With r2SCAN, we obtain for tetragonal La2O in No. 123 an elastic stiffness constant C11 of 102 GPa, an elastic stiffness constant C12 of 52.9 GPa, an elastic stiffness constant C13 of 62.0 GPa, an elastic stiffness constant C33 of 111 GPa, an elastic stiffness constant C44 of 39.9 GPa and an elastic stiffness constant C66 of 24.9 GPa.
With r2SCAN, we obtain for ScMgPt2Ga4 in Amm2 an elastic stiffness constant C11 of 131 GPa, an elastic stiffness constant C12 of 109 GPa, an elastic stiffness constant C13 of 89.1 GPa, an elastic stiffness constant C22 of 196 GPa, an elastic stiffness constant C23 of 78.9 GPa and an elastic stiffness constant C33 of 198 GPa.
With r2SCAN, we obtain for trigonal CsSb(PO4)2 in No. 147 an elastic stiffness constant C15 of -0.2 GPa.
Calculations on orthorhombic ScMg5Rh6 in No. 65 with r2SCAN yield an elastic stiffness constant C44 of 73.8 GPa, an elastic stiffness constant C55 of 73.7 GPa and an elastic stiffness constant C66 of 55.7 GPa.
Calculations on SrLaGe2 in Pmc21 with r2SCAN yield an elastic stiffness constant C11 of 93.0 GPa, an elastic stiffness constant C12 of 24.0 GPa, an elastic stiffness constant C13 of 36.7 GPa, an elastic stiffness constant C22 of 94.0 GPa, an elastic stiffness constant C23 of 32.1 GPa and an elastic stiffness constant C33 of 105 GPa.
With r²SCAN+rVV10, we obtain for Cs2Ag2ZrTe4 in C222 an elastic stiffness constant C11 of 44.6 GPa, an elastic stiffness constant C12 of 15.5 GPa, an elastic stiffness constant C13 of 11.0 GPa, an elastic stiffness constant C22 of 31.1 GPa, an elastic stiffness constant C23 of 15.9 GPa and an elastic stiffness constant C33 of 45.4 GPa.
Calculations on monoclinic Sc2Nb3C4 in No. 12 with r2SCAN yield an elastic stiffness constant C11 of 387 GPa, an elastic stiffness constant C12 of 113 GPa, an elastic stiffness constant C13 of 111 GPa, an elastic stiffness constant C22 of 442 GPa, an elastic stiffness constant C23 of 84.4 GPa and an elastic stiffness constant C33 of 360 GPa.
With r²SCAN+rVV10, we obtain for monoclinic La8P4S3 in No. 12 an elastic stiffness constant C46 of 0.2 GPa.
With r²SCAN+rVV10, we obtain for triclinic C30H30Dy2N2O16 in No. 2 an elastic stiffness constant C45 of -7.9 GPa, an elastic stiffness constant C46 of 7.4 GPa and an elastic stiffness constant C56 of -0.4 GPa.
Calculations on triclinic TaMo4Se10 in No. 1 with r²SCAN+rVV10 yield an elastic stiffness constant C11 of 181 GPa, an elastic stiffness constant C12 of 18.7 GPa, an elastic stiffness constant C13 of 43.3 GPa, an elastic stiffness constant C22 of 49.3 GPa, an elastic stiffness constant C23 of 24.6 GPa and an elastic stiffness constant C33 of 165 GPa.
Calculations on triclinic Na3MgHP2O8 in No. 2 with r2SCAN yield an elastic stiffness constant C44 of 39.4 GPa, an elastic stiffness constant C55 of 47.8 GPa, an elastic stiffness constant C66 of 50.4 GPa, an elastic stiffness constant C14 of 4.0 GPa, an elastic stiffness constant C15 of 7.4 GPa and an elastic stiffness constant C16 of 5.5 GPa.
Calculations on monoclinic AlNbO4 in No. 13 with r2SCAN yield an elastic stiffness constant C11 of 365 GPa, an elastic stiffness constant C12 of 171 GPa, an elastic stiffness constant C13 of 176 GPa, an elastic stiffness constant C22 of 340 GPa, an elastic stiffness constant C23 of 116 GPa and an elastic stiffness constant C33 of 405 GPa.
Calculations on monoclinic FeCo2 in No. 12 with r2SCAN yield an elastic stiffness constant C44 of 148 GPa, an elastic stiffness constant C55 of 128 GPa, an elastic stiffness constant C66 of 82.8 GPa, an elastic stiffness constant C15 of 14.0 GPa, an elastic stiffness constant C25 of 27.9 GPa and an elastic stiffness constant C35 of -36.0 GPa.
Calculations on LaYGa3 in Cmcm with r2SCAN yield an elastic stiffness constant C44 of 57.5 GPa, an elastic stiffness constant C55 of 61.7 GPa and an elastic stiffness constant C66 of 48.2 GPa.
Calculations on orthorhombic Cu5Al3 in No. 65 with r2SCAN yield an elastic stiffness constant C11 of 156 GPa, an elastic stiffness constant C12 of 144 GPa, an elastic stiffness constant C13 of 130 GPa, an elastic stiffness constant C22 of 254 GPa, an elastic stiffness constant C23 of 34.7 GPa and an elastic stiffness constant C33 of 269 GPa.
With r2SCAN, we obtain for tetragonal La2Pt4Ga3P in No. 115 an elastic stiffness constant C11 of 176 GPa, an elastic stiffness constant C12 of 89.9 GPa, an elastic stiffness constant C13 of 121 GPa, an elastic stiffness constant C33 of 176 GPa, an elastic stiffness constant C44 of 45.0 GPa and an elastic stiffness constant C66 of 1.1 GPa.
With r2SCAN, we obtain for monoclinic LaYCo2Si4 in No. 6 an elastic stiffness constant C46 of 3.5 GPa.
With r²SCAN+U, we obtain for triclinic BaTi6O12 in No. 2 an elastic stiffness constant C45 of 20.4 GPa, an elastic stiffness constant C46 of -8.0 GPa and an elastic stiffness constant C56 of 8.9 GPa.
With r²SCAN+rVV10, we obtain for monoclinic Ag2Ga2TeSe3 in No. 5 an elastic stiffness constant C11 of 73.1 GPa, an elastic stiffness constant C12 of 46.6 GPa, an elastic stiffness constant C13 of 45.0 GPa, an elastic stiffness constant C22 of 69.5 GPa, an elastic stiffness constant C23 of 50.3 GPa and an elastic stiffness constant C33 of 81.7 GPa.
With r2SCAN, we obtain for Y6Au5Ga in Immm an elastic stiffness constant C44 of 36.7 GPa, an elastic stiffness constant C55 of 29.5 GPa and an elastic stiffness constant C66 of 39.3 GPa.
Calculations on Cd2(AsO4)F in C2/c with r2SCAN yield an elastic stiffness constant C44 of 33.4 GPa, an elastic stiffness constant C55 of 34.7 GPa, an elastic stiffness constant C66 of 24.1 GPa, an elastic stiffness constant C15 of -6.8 GPa, an elastic stiffness constant C25 of -3.1 GPa and an elastic stiffness constant C35 of 9.9 GPa.
Calculations on monoclinic Ca2FePtO6 in No. 12 with r²SCAN+U yield an elastic stiffness constant C46 of -13.7 GPa.
With r2SCAN, we obtain for triclinic Rb2U3O8(TeO3)2 in No. 2 an elastic stiffness constant C45 of 4.3 GPa, an elastic stiffness constant C46 of 4.0 GPa and an elastic stiffness constant C56 of 8.9 GPa.
Calculations on monoclinic Cr3RhP4 in No. 6 with r2SCAN yield an elastic stiffness constant C46 of -6.0 GPa.